[ωB97X-D3(BJ)] abstraction IrCl3(g) + SiH3(g) → IrCl2(g) + SiH3Cl(g): ΔS_r(T = 298 K, P = 1 bar) = -22.4 J/(mol K), ΣZPE(products) − ΣZPE(reactants) = 9.9 kJ mol⁻¹
[B3LYP-D4/C-PCM] first transition state in the aqueous cleavage of the Ge-N bond of Ge(OH)3-NHGeH3 (a cluster model of germanium oxynitride) by OH⁻, 3 further explicit waters, etchant at 1 mol/L, associative path; at this point: Ge-O forms and H transfer: Ge(central)–N(leaving) bond length = 1.849 Å, absolute value of the imaginary frequency = 223 1/cm, r(Ge–O, forming) = 2.238 Å, entering group–reaction centre–leaving group angle = 87 °
[harmonic transition-state theory on RPBE//rev-vdW-DF2] dissociation step *CH3NC(CH3)NCH → *CH3CNCH3 + *HCN on the (10-11) facet of Ru: log10 of the rate constant of the forward reaction in s⁻¹ at 200 °C = 4.3, log10 of the rate constant of the forward reaction in s⁻¹ at 300 °C = 5.7, log10 of the rate constant of the forward reaction in s⁻¹ at 400 °C = 6.8, log10 of the backward rate constant in site⁻¹ s⁻¹ at 300 °C and unit coverages = 3.1
[r²SCAN+rVV10] otherwise H-passivated Si(001)-2×1 surface, reaction C2H5* → H* + C2H4(g) (β-hydride elimination; the group's β H atom goes to the Si atom that bore the alkyl) at the two atoms of one dimer (Si-C2H5 and Si-H), 2.36 nm² cell (remark: not checked against measurements): ΔE to the non-interacting products (reaction energy) = 1.66 eV, reaction energy ΔE before by-product desorption, products adsorbed = 1.53 eV, desorption energy E_des (gaseous product) = 0.13 eV
[PBEsol (partly with r²SCAN force constants) + T-matrix and Boltzmann transport] zinc-blende GaAs [F-43m], O on As's site, neutral, 1 unpaired electron, O relaxed off the site, 1e20 defects/cm³ (remark: the same calculation in r2SCAN missed its lab check; leaves out scattering by the defect's spin or reorientation; rough, as it relaxed to another structure than r2SCAN's; that move may be an artifact of one k-point): average rate of phonon scattering by defects at 0.5 THz = 0.066 ns⁻¹, average rate of phonon scattering by defects at 1 THz = 1.3 ns⁻¹, average rate of phonon scattering by defects at 1.5 THz = 9.8 ns⁻¹, average rate of phonon scattering by defects at 2 THz = 38 ns⁻¹, average rate of phonon scattering by defects at 3 THz = 44 ns⁻¹, average rate of phonon scattering by defects at 4 THz = 15 ns⁻¹
[DD-RSH-CAM] 3C-silicon carbide [F-43m], cobalt atom occupying a silicon lattice site: d_min(Co–C), q = +1 = 2.02 Å, magnitude of the Co displacement from its lattice site for defect charge +1 = 0.00 Å, d_min(Co–C), q = 0 = 1.99 Å, magnitude of the Co displacement from its lattice site for defect charge 0 = 0.03 Å, d_min(Co–C), q = -1 = 2.00 Å, magnitude of the Co displacement from its lattice site for defect charge -1 = 0.00 Å
[r²SCAN-D4//PBE0-D3(BJ)] gas-phase reaction LiMe → Li + Me (remark: not checked against measurements): reaction enthalpy for bond cleavage at 298 K = 177.3 kJ mol⁻¹
[ωB97M-V//ωB97X-D3(BJ)] gas-phase DI process e⁻ + GaH(AsH3) → 2e⁻ + GaH⁺ + AsH3 (remark: not checked against measurements): thermochemical threshold E_th(0 K) = 8.60 eV
[DFT (PBEsol)] single Mo adatom on Ag-substituted Ta(110) (Ag in 1/4 of the top layer) (remark: not checked against measurements; the added element's arrangement is assumed): hopping diffusion barrier E_hop along the lowest-barrier direction = 1.178 eV, activation barrier for atomic exchange between the adatom and the surface layer = 0.717 eV
[binary-encounter-Bethe (BEB) theory on Hartree-Fock orbitals with an ωB97M-V threshold] gaseous RuCl2(NH2), name: amidodichlororuthenium (remark: not checked against measurements; Hartree-Fock's electronic state may differ from DFT's): electron-impact total ionization cross section (TICS) at 10 eV = 0.0779 Å², electron-impact total ionization cross section (TICS) at 12 eV = 0.334 Å², electron-impact total ionization cross section (TICS) at 15 eV = 1.80 Å², electron-impact total ionization cross section (TICS) at 20 eV = 4.82 Å², electron-impact total ionization cross section (TICS) at 30 eV = 8.95 Å², electron-impact total ionization cross section (TICS) at 50 eV = 12.4 Å²
[r²SCAN+rVV10] Si32P4O74 model of phosphosilicate glass with one phosphorus atom per eight silicon atoms, reaction Si-O + NH3 → Si-NH2 + H-O of one molecule with one Si-O bond, at one 1.65 Å bond picked for a low transition state, with the attacked Si bonded to 4 O, and the leaving O to 1 P and 1 Si at an angle of 153° to the bond (remark: this method missed its lab check on reaction energies; the glass is a bond-switching model): Gibbs energy of reaction Δ_rG (25 °C, all partial pressures 1 bar) = 0.87 eV, Gibbs energy of reaction Δ_rG (400 °C, all partial pressures 1 bar) = 1.47 eV, Gibbs energy of reaction Δ_rG (900 °C, all partial pressures 1 bar) = 2.22 eV
[r²SCAN+rVV10] (Zn, Hf)-codoped w-AlN with Zn on 8.33% and Hf on 8.33% of cation sites, (0001) film at +1% biaxial strain, one quasi-random Al40Zn4Hf4N48 cell: mean Born effective charge of N, ⊥ c = -2.60 e, average cc component of the Born effective charge tensor of N = -2.81 e
[rev-vdW-DF2] elementary step Al(CH3)* + * → Al* + CH3* on CoAl(110) (Al/Co termination) (remark: this method missed its lab check): reaction barrier measured from the adsorbed reactant = 1.29 eV
[ωB97M-V//ωB97X-D3(BJ)] gaseous Co(NH2NH)(tmeda)Cl, tmeda: tetramethylethylenediamine: ground-state spin multiplicity (2S+1) = 4
[harmonic transition-state theory on r²SCAN+rVV10//rev-vdW-DF2] the reaction SiBr2CH3* → SiBrCH3* + Br* on Si-terminated TiSi(210) (axes b < c < a) (remark: the same calculation in rev-vdW-DF2 missed its lab check on barriers): log10 of the rate constant of the forward reaction in s⁻¹ at 200 °C = 11.7, log10 of the rate constant of the forward reaction in s⁻¹ at 300 °C = 11.9, log10 of the rate constant of the forward reaction in s⁻¹ at 400 °C = 12.1, log10 of the backward rate constant in site⁻¹ s⁻¹ at 300 °C and unit coverages = 11.7
[r²SCAN+rVV10] GaCl3 adsorbed on α-cristobalite SiO2(101) with 2.4 × 10¹⁴ OSiMe3 and 2.4 × 10¹⁴ OH per cm², coverage 0.61 per nm², intact (remark: not checked against measurements; distant slab atoms move, so it may depend on the cell's size; one of several forms of this termination; counts from the monomer, though the vapour can be largely dimers): E_ads (negative for stable adsorption) = -1.20 eV
[B2GP-PLYP-D3(BJ)//ωB97X-D3(BJ)] the gas-phase dissociation SiHBr → SiBr + H (remark: not checked against measurements): energy required to break the bond at T = 0 K = 2.98 eV
[LAK on r²SCAN geometries] amorphous indium gallium zinc oxide with an atomic ratio of In:Ga:Zn = 1:3:2, O atom (bonded to 1 In and 2 Ga at 1.84 to 2.21 Å), defect-free, quenched sample 4 (remark: such values missed their lab check; a learned potential made the glass): ¹⁷O quadrupole coupling C_Q (eQV_zz/h) = 5.09 MHz
[LAK on r²SCAN geometries] amorphous indium gallium zinc oxide with an atomic ratio of In:Ga:Zn = 3:1:2, O atom (bonded to 2 In and 1 Ga at 1.80 to 2.24 Å), defect-free, quenched sample 3 (remark: such values missed their lab check; a learned potential made the glass): ¹⁷O quadrupole coupling C_Q (eQV_zz/h) = 4.41 MHz
[ωB97M-V/SMD//B3LYP-D4 with 12 explicit outer waters] aqueous [Co(C2H6O7P2)(H2O)4] complex, octahedral, quartet, ligand bound by 2 phosphoryl O, protonated at alcohol O and phosphoryl O ×2; ligand, in any protonation state: 1-hydroxyethane-1,1-diphosphonate: total IAO charge on the outer water molecules = 0.26 e
[HSE06 ΔSCF on r²SCAN geometries] InGaZnO4 (amorphous, low density, 5.53 g/cm³), O atom (neighbours Ga at 1.81 Å (which has 4 O), In at 2.11 Å (6 O), In at 2.34 Å (5 O); 3.36 Å from the defect) at an O vacancy (charge +2; the missing O was bonded to 1 Ga and 2 Zn; nearest metals Zn at 2.3 Å, Ga at 2.3 Å, Ga at 3.0 Å, Zn at 3.2 Å and Ga at 3.8 Å) (remark: not checked against measurements; a learned potential made the glass; includes a lasting rearrangement of the glass; without the cell's charged background, about 0.2 eV higher per unit of positive charge): ΔE_B(O 1s) with respect to the pristine-film O average = -0.17 eV
[DFT (PBEsol)] Σ3 (112)[1-10] symmetric tilt grain boundary in CsCl-type RhAl (remark: not checked against measurements): separation energy = 4.13 J m-2
[DLPNO-CCSD(T)/CBS//B3LYP-D4 plus ωB97M-V/SMD solvation] CH3C(O)OOH + GeH2F(GeH3) → CH3COOH + GeH2F(OGeH3) (in water), undissociated molecules at 1 mol/L in pure water, no explicit solvent (remark: checked against only a few measurements): reaction free energy at 25 °C = -375.4 kJ mol⁻¹
[PBEsol ΔSCF on r²SCAN+rVV10 geometries] clean α-Al2O3(0001) surface, Cl atom (bonded to Zr, and to Al of the surface; Cl-Zr 2.62 Å, Cl-surface Al 2.27 Å; one of 2 alike) of intact adsorbed ZrCl4, coverage 0.73 per nm² (remark: not checked against measurements): ΔE_B(Cl 2p3/2) relative to Zr-bonded Cl in ZrCl4 gas = -1.42 eV